{"compound": "UFe6Ge6", "space_group": "P6/mmm, No. 191", "method": "HSE", "remark": "doubtful", "formation enthalpy [eV per atom]": -0.2}
{"compound": "Mg2GeTe4", "space_group": "I-42m, No. 121", "system": "in the Mg2SiTe4 lattice", "method": "SevenNet-l3i5+D3(BJ) (machine-learned potential)", "B_0 [GPa]": 26}
{"compound": "ZrSn", "space_group": "Cmcm, No. 63", "method": "r2SCAN+SOC", "remark": "doubtful: it includes the strain energy of another functional's geometry", "formation enthalpy [eV per atom]": -0.5}
{"compound": "SrGeF", "space_group": "R-3m, No. 166", "method": "MS2", "remark": "doubtful: it includes the strain energy of another functional's geometry", "formation enthalpy [eV per atom]": -2.2}
{"compound": "PbSiGe2", "space_group": "Pmm2, No. 25", "method": "MACE-MPA-0 (machine-learned potential)", "B_0 [GPa]": 47}
{"compound": "Sc2GeO5", "space_group": "C2/c, No. 15", "system": "uniaxial [010] strain of +1%", "method": "WC", "calculated bandgap energy [eV]": 4.2}
{"compound": "ordered Cs0.75Rb0.25I", "space_group": "Im-3m, No. 229", "method": "PET-MAD-S 1.6 (machine-learned potential)", "lowest optical-branch frequency at the BZ center (negative for an imaginary mode) [1/cm]": 22.77}
{"compound": "36H-SiC", "space_group": "P3m1", "system": "+4.5% uniaxial strain along [0001], other dimensions held", "observed": "unstrained SiC (α, wurtzite, P63mc): electron mass 0.6 m_e", "method": "GGA-PBEsol", "electron effective mass [m0]": 0.57}
{"compound": "CsLuCl2Br2", "space_group": "R3m, No. 160", "method": "GGA-PBEsol", "calculated bandgap energy [eV]": 4.2}
{"compound": "Gd2NiZn3", "space_group": "Pmm2, No. 25", "system": "uniaxial [010] strain of +1.5%", "method": "PET-OMat-S (machine-learned potential)", "E(ε) − E(0) [meV/atom]": 1.088, "uniaxial tensile stress (negative in compression) [GPa]": 1.215}
{"compound": "Sn3ZnS4", "space_group": "Pm-3m, No. 221", "method": "DFT-LDA", "B_0 [GPa]": 69}
{"compound": "SrCu3InO4", "space_group": "Ama2, No. 40", "method": "SevenNet-l3i5 (machine-learned potential)", "lowest optical-branch frequency at the BZ center (negative for an imaginary mode) [1/cm]": -82.45}
{"compound": "MnAlSn", "space_group": "P4/nmm", "system": "spins up-up-down-down", "method": "GGA-PBEsol", "total magnetic moment per atom [μ_B/atom]": 0.0}
{"compound": "Pd3In2Sn3", "space_group": "R-3m, No. 166", "system": "at 20 GPa", "method": "HSE", "calculated bandgap energy [eV]": 0.0}
{"compound": "K6Fe2O5", "space_group": "Cm", "method": "GGA-PBEsol", "total magnetic moment per atom [μ_B/atom]": 0.0}
{"compound": "Pb4H6Cl10Si4", "space_group": "P-1, No. 2", "method": "rVV10", "electron effective mass [m0]": 0.72}